crystal	space group	case	functional	remark	result
[La(OH)₂(H₂O)₆]⁺(aq)	-	square antiprismatic, singlet	ωB97M-V/SMD//B3LYP-D4 with 12 explicit outer waters	-	mean total intrinsic atomic orbital (IAO) charge of the outer-shell waters -0.01 e
GaAs (F-43m) with Sn on 1.56% of the Ga sites (3.4×10²⁰ cm⁻³)	-	periodic array of neutral dopants, at the undoped r2SCAN lattice, no spin-orbit coupling	LAK on r²SCAN geometries	the same calculation in HSE06 missed its lab check; the sampled k-points may miss some valleys	upward shift of the absorption onset energy (pristine host, same electron density, uniform neutralising background) 0.520 eV; m*_opt (undoped host + jellium, same electron concentration) 0.190 m_0; Drude plasma frequency of the pristine host with the same electron concentration and a uniform compensating background 1.58 eV
Ge(100)-p(2×2) + 9.4 N/nm², adsorbed on the bare buckled-dimer surface	-	removal of one surface atom as Ge(g), 1.28 nm² supercell	rev-vdW-DF2//r²SCAN+rVV10	not checked against measurements; a rebuilt layer, which a real surface needn't reach; an upper bound	ΔE_removal at the most favorable site found, with any ligands drawn from the surface 4.85 eV
Mg at the [11̄0] Σ11 (332) symmetric tilt grain boundary in bcc Mo	-	substitutional at the most open Mo site, one solute per 0.93 nm²	r²SCAN	this method missed its lab check	segregation energy ΔE_seg from a bulk Mo substitutional site (negative if bound) -0.30 eV
amorphous La₂O₃/amorphous SiO₂ heterostructure	-	O atom (bonded to 1 Si at 1.61 Å and 2 La at 2.59 to 2.63 Å; 0.6 Å into the amorphous La2O3 from the interface) in a stack	r²SCAN ΔSCF on HSE06 geometries	atoms' shifts narrowly missed their lab check; one small model of the interface	EB − ⟨EB⟩ for O 1s (average taken inside the amorphous La₂O₃) 1.65 eV
isolated neutral Pt–Bi diatomic system	-	lowest-lying state found, measured from the free-atom dissociation limit	scalar-relativistic CCSD(T)	not checked against measurements	interaction energy at a separation of 0.45 Å 8363.0 eV; interaction energy at a separation of 0.9 Å 636.4 eV; interaction energy at a separation of 1 Å 401.1 eV; interaction energy at a separation of 1.1 Å 257.4 eV
NiSi₂	Fm3̄m, cubic	substitutional germanium on the silicon site (Ge(Si))	RPBE	not checked against measurements; the real crystal may never be dilute in its defects	relative formation energy of Ge (most stable site = 0) under extreme Ni-rich conditions, at which a native defect forms at no energy cost 0.00 eV; relative formation energy of Ge (most stable site = 0) under extreme Si-rich conditions, at which a native defect forms at no energy cost 0.00 eV; relative formation energy of Ge (most stable site = 0) at chemical potentials midway between the two limits 0.00 eV
La7Ni16	I-42m	r2SCAN structure	r²SCAN + Boltzmann transport with a constant mean free path	this method missed its lab check	apparent carrier concentration from the magnitude of the mean Hall coefficient at 295 K 1.85 ×10²² cm⁻³; carrier Hall mobility normalised to a mean free path of 1 nm at 295 K 1.04 cm²/(V s)
Fd-3m germanium host with tellurium impurities at 3.12% occupancy of the Ge site (1.4×10²¹ cm⁻³)	-	periodic arrangement of neutral dopant atoms, undoped bulk r2SCAN cell dimensions, without spin-orbit coupling, E_CBM evaluated at L	r²SCAN	not checked against measurements	height of the Fermi level above the conduction band bottom for rigid-band doping of the pure crystal to the same free-electron density 0.675 eV; N(EF) of the undoped host with rigid bands filled to the same electron concentration 1.1e+22 per eV per cm³
clean Cu(111) surface	-	Hf(NO3)4 adsorbed on a full inhibitor layer of acetylacetone (enol) (bound by Hacac → C5H7O2* + ½ H2; 2.7 per nm²), A = 1.48 nm², P = 10 Pa	transition-state theory on rev-vdW-DF2//r²SCAN+rVV10	not checked against measurements; the inhibitors move aside, over an unknown barrier; with estimated vibrations	lg θeq for molecular adsorption at 250 °C, with no reactions considered -2.9
amorphous In2O3	-	In atom (bonded to 5 O; 2.87 Å from the defect) at an O vacancy (charge +2; the missing O was bonded to 3 In; nearest metals In at 2.5 Å, In at 2.9 Å, In at 3.2 Å, In at 3.6 Å and In at 3.8 Å)	r²SCAN	such values missed their lab check, which had only other elements; a learned potential made the glass; includes a lasting rearrangement of the glass	quadrupole coupling constant C_Q of ¹¹⁵In 290 MHz; quadrupolar asymmetry 0.21
one Nb atom replacing one Si atom 0.5 Å under the Si-terminated (112) face of MoSi₂ in its tetragonal form	-	off-site relaxation of Nb	BEEF-vdW on rescaled rev-vdW-DF2 geometries	the same calculation in rev-vdW-DF2 missed its lab check on pure metals	substitutional energy of Nb at the Si site (μ_Nb and μ_Si from the pure solids) 0.95 eV; seg. energy (ref. like site at depth 4.4 Å, negative favors this site) -0.65 eV
θ-Al₂O₃	-	substitutional nitrogen on the oxygen site (N(O)), charge +2, spin 1/2, on the O site with 3 Al at a mean 1.83 Å, about C1 symmetry, nucleus: Al with 5 O at 1.85 to 2.01 Å and 1 N at 2.08 Å, 2.08 Å from the atom with the most spin	DD-PBE0 on HSE06 geometries	the isotropic part lacks core polarization	²⁷Al isotropic hyperfine coupling constant -14.7 MHz; b(²⁷Al) = (A∥ − A_iso)/2 1.27 MHz
oxygen vacancy near the a-SiO₂/a-InGaZnO₄ interface (model 2)	-	distance to interface 2 = 4.4 Å, in a-SiO₂, Si coordination number 2	TASK	one site in one model; the same calculation in HSE06 missed its lab check	(+2/0) charge transition level above the VBM of amorphous InGaZnO₄ 0.79 eV
amorphous Ga-Zn oxide (Ga:Zn = 5:1)	-	O atom (neighbours Ga at 1.83 Å (which has 4 O), Ga at 1.84 Å (5 O), Zn at 1.96 Å (4 O); 2.4 Å from the defect) at interstitial H (charge 0; as H on metal; nearest metals Zn at 1.9 Å, Ga at 2.2 Å, Ga at 2.8 Å, Ga at 2.9 Å and Ga at 3.0 Å)	LAK on r²SCAN geometries	a learned potential made the glass; this form is never the stable one in HSE06	Fermi contact coupling A_iso of ¹⁷O -18.9 MHz; smallest-magnitude principal component of the oxygen-17 hyperfine interaction -6.0 MHz; principal ¹⁷O hyperfine coupling constant of intermediate magnitude -6.6 MHz; largest-magnitude principal value of the ¹⁷O hyperfine tensor -44.1 MHz
SiC	P6₃mc, hexagonal	substitutional Ga on the Si site at the (4,4) quadruple Shockley stacking fault on the (0001) plane, 4H polytype, Zhdanov stacking sequence running towards the silicon face, in the -1 charge state	PBEsol on rescaled r²SCAN geometries (VASP)	not checked against measurements; uncertain by about 0.01 eV from the potential step across the fault	segregation energy (on the site nearest the fault plane, negative if bound, from the bulk's hexagonal site, from the side of the polar fault on which the guest's energy is lower) 0.129 eV
conversion of adsorbed CH₃C(O)NCH and adsorbed oxygen into adsorbed CH₃C(O)NC and adsorbed OH on Rh(111)	-	-	r²SCAN+rVV10//rev-vdW-DF2	not checked against measurements; the slab's lower magnetic state isn't used	reaction energy relative to isolated adsorbed species, without coadsorbate interactions -0.09 eV
non-crystalline In–Ga–Zn oxide with [In]:[Ga]:[Zn] = 2:2:1	-	In atom (bonded to 5 O at 2.05 to 2.25 Å), defect-free quenched configuration #1	LAK on r²SCAN geometries	such values missed their lab check, which had only other elements; a learned potential made the glass	quadrupole coupling constant C_Q of ¹¹⁵In -218 MHz
amorphous In-Ga-Zn oxide (In:Ga:Zn = 4:2:3)	-	O atom (bonded to 3 In and 1 Ga at 1.99 to 2.21 Å), defect-free, quenched sample 4	r²SCAN	such values missed their lab check; a learned potential made the glass	¹⁷O quadrupole coupling constant (C_Q) 2.01 MHz; quadrupolar asymmetry 0.59
clean Ir(111) surface	-	C atom (bonded to 3 H and Si; one of 3 alike) of intact adsorbed SiMe3(OMe), areal coverage of 0.98 per square nanometer	RPBE ΔSCF on r²SCAN+rVV10 geometries	its lab check passed, but had no case like this	BE(C 1s) relative to the Fermi edge with single-line experimental calibration 283.59 eV
a-SiN:H with 20 at.% H (Si₄₄N₆₂H₂₆ model)	-	reaction Si-H + H2O → Si-OH + H2 of one molecule with one Si-H bond, attack at Si bearing 1 H and 3 N, leaving H attached to 1 Si, one 1.47 Å bond chosen as representative	r²SCAN+rVV10	this method missed its lab check on reaction energies; the glass is a bond-switching model	ΔE_rxn (vs. free molecule + empty glass, by-product removed to the gas phase, negative = favourable) -1.14 eV
tetragonal (P42/nmc) ZrO2 with Nb on 12.5% of the cation sites and compensating vacancies on 3.12% of the cation sites	-	stress-free, one quasi-random Zr27Nb4O64 cell	HSE06	not checked against measurements; the tetragonal cell is distorted, and is tetragonal only on average	average ion-clamped dielectric constant ε∞ 4.78
gaseous CdF2	-	name: cadmium difluoride	ωB97M-V//ωB97X-D3(BJ)	-	Cd-centred 5s character of the orbital holding the additional electron in the structurally relaxed anion 64 %; F-centred 2p character of the orbital holding the additional electron in the structurally relaxed anion 14 %; proportion of the additional electron's orbital in the relaxed negative ion not described by the free atoms' occupied shells 19 %; root-mean-square radius of the excess electron's orbital at the optimized anion geometry 2.0 Å
gaseous BCl2(OH)⁺	-	doublet, cation of: dichloro(hydroxy)borane	ωB97X-D3(BJ)	-	most positive spin population of an individual chlorine atom from Hirshfeld analysis 0.53; Hirshfeld ρs(OH ligand) 0.00